Formula; Symmetry; Case; Theory; Volumetric strain [%]
Si5C4Ge; P3m1; under 4 GPa; DFT-PBEsol; -3.706
Cu2NF; P-4m2; at 15 GPa; DFT-r2SCAN; -10.31